c-[C(C)CCHCHCHCH]* → CCHCHCHCHCC* on Ru(10-15) by rev-vdW-DF2 (remark: not checked against measurements) => reaction energy at infinite separation of the adsorbed species 0.28 eV
reaction Mo((CH3)3CN)2* + O* → Mo(CH3C(CH2)(CH3)N)((CH3)3CN)* + OH* on Mo(110) by rev-vdW-DF2 (remark: this method puts whole depositions too far uphill; a ligand is bound by another atom than usual) => reaction energy at infinite separation of the adsorbed species 0.42 eV
Rh(C$_2$H$_4$)(CO)$_2$* dissociation into Rh(CO)$_2$* and C$_2$H$_4$* on Rh(111) by optB88-vdW//rev-vdW-DF2 (remark: this method puts whole depositions too far uphill) => reaction energy at infinite separation of the adsorbed species 0.22 eV
α-cristobalite SiO$_2$(101) slab with 4.9 Si-H terminations per nm² of surface, reaction BuSH → SBu* + H* (by S-H scission, opening one of the surface's Si-O bonds; BuSH = butanethiol), lateral cell area: 1.63 nm² by ωB97M-V//r²SCAN+rVV10 (remark: not checked against measurements) => reaction energy to the adsorbed products, relative to the separated reactants 0.93 eV